Simulation summary

| Compound | Symmetry | Method | Remark | ΔHf [eV per atom] |
|---|---|---|---|---|
| tetragonal GaInBa6O10 | I-42m | LAK | doubtful: it includes the strain energy of another functional's geometry | -2.47 |
| orthorhombic Ru3CN2 | Amm2 | r²SCAN | - | 0.65 |
| cubic GaCoRuZr | F-43m | r2SCAN-L | - | -0.50 |
| InAlBSb3 | Pmn21 | LDA | - | 0.17 |
| trigonal SnGe5Se5Te | P3m1 | TPSS | doubtful: it includes the strain energy of another functional's geometry | -0.26 |
| trigonal SnTaMoSe6 | P3m1 | rVV10 | - | -0.39 |
| orthorhombic TiNa2K2Te4 | C222 | TM | doubtful: it includes the strain energy of another functional's geometry | -0.86 |
| orthorhombic Al3BPAsSb2 | Amm2 | r2SCAN-L | - | -0.10 |
| MgPtPd2 | P4/mmm | MS1 | - | -0.54 |
| tetragonal SnCdNa2Se4 | I-4 | r²SCAN | - | -0.89 |
| trigonal LaKGeF6 | P3 | LDA | doubtful: it includes the strain energy of another functional's geometry | -3.35 |
| tetragonal CuLi2AsS4 | I-42m | PBEsol | - | -0.62 |
| ZnC2N2S2 | C2/m | r2SCAN+rVV10 | - | -0.02 |
| trigonal CoCrSe2 | P-31m | r²SCAN | doubtful | -0.50 |
| monoclinic Sn2Pb3ZnTe6 | C2/m | PBEsol | - | -0.28 |
| Pt4Pd6LiNi | I4/mmm | LDA | doubtful: it includes the strain energy of another functional's geometry | -0.05 |
| trigonal Al3GaN2P2 | P3m1 | HSE06 | - | -0.57 |
| monoclinic ordered Si0.5Ge0.125Sn0.375 | Cm | r²SCAN | - | 0.15 |
| CsNaS2 | Imm2 | rMS-RPBEl | - | -0.82 |
| cubic PbHg3S4 | P-43m | LDA | - | -0.35 |
| CaTlI3 | P21/m | vdW-DF3-opt1 | - | -1.54 |
| tetragonal AlYLa2N | P4/mmm | LDA | - | -0.92 |
| trigonal Zr2Hf2As | P-3m1 | HSE06 | - | -0.35 |
| tetragonal GaYOSe2 | P4/nmm | TPSS | doubtful: it includes the strain energy of another functional's geometry | -1.85 |
| monoclinic TiSi3Ge4 | Pm | HSE06 | - | 0.17 |
| cubic FeW3 | Fm-3m | RPA@PBEsol | not the ground state; doubtful: it includes the strain energy of another functional's geometry | 0.22 |
| monoclinic BiIn2LaTe4 | P2/m | PBEsol | - | -0.59 |
| tetragonal InIr2Hf | P4/mmm | PET-OMat-S (machine-learned potential) | - | -0.61 |
| ZrNbFe2 | P4/mmm | LDA | doubtful: it includes the strain energy of another functional's geometry | -0.15 |
| hexagonal ZnPtSr | P63/mmc | SCAN | - | -0.84 |
| rhombohedral ordered Sn0.4375Si0.5625 | R3m | PBEsol | - | 0.17 |
| tetragonal AlCuY2 | P4/mmm | HSE06 | - | -0.39 |